DFT results

With r2SCAN, we obtain for the (010) surface of LaCoAl (C2/m) (4.4 Å film) an average nearest-neighbour interatomic distance of 2.317 angstrom, a film thickness (nucleus to nucleus) of 3.294 angstrom and a shortest interatomic distance of 2.229 angstrom.

Calculations on the (100) surface of NpAsS (P4/nmm) (5.7 Å film) with PBEsol yield an average nearest-neighbour interatomic distance of 2.664 angstrom, a film thickness (nucleus to nucleus) of 3.835 angstrom and a shortest interatomic distance of 2.629 angstrom.

Calculations on a (100)-oriented surface of thorium iridium silicide (ThIrSi3) (#107) (8.5 Å thick) with r2SCAN yield an average nearest-neighbour interatomic distance of 2.499 angstrom, a film thickness (nucleus to nucleus) of 6.595 angstrom and a shortest interatomic distance of 2.287 angstrom.

With r2SCAN, we obtain for the (010) surface of LiLa2ReO6 (P21/c) (5.7 Å film) an average nearest-neighbour interatomic distance of 1.900 angstrom, a film thickness (nucleus to nucleus) of 6.258 angstrom and a shortest interatomic distance of 1.757 angstrom.

Calculations on a 2D sheet of TaSn3S4Se4 (#6) (3-layer stack) with r2SCAN+D3(BJ) yield an average nearest-neighbour interatomic distance of 2.544 angstrom, a thickness d from the bottommost to the topmost atom of 15.35 angstrom and a mean interlayer distance of 6.074 angstrom.

Calculations on a (100)-oriented surface of Pt-Sn compound Pt7Sn3 (#12) (15.2 Å thick) with r2SCAN yield an average nearest-neighbour interatomic distance of 2.711 angstrom, a film thickness (nucleus to nucleus) of 13.64 angstrom and a shortest interatomic distance of 2.694 angstrom.

With r2SCAN, we obtain for a (010)-oriented surface of Nb-W-Mo compound NbW2Mo3 (#65) (9.5 Å thick) an average nearest-neighbour interatomic distance of 2.658 angstrom, a film thickness (nucleus to nucleus) of 7.705 angstrom and a shortest interatomic distance of 2.619 angstrom.

Calculations on the ordered AlP0.4Sb0.6(11-20) surface (#160) (4.2 Å thick) with HSE06 yield an average nearest-neighbour interatomic distance of 2.423 angstrom, a film thickness (nucleus to nucleus) of 2.946 angstrom and a shortest interatomic distance of 2.291 angstrom.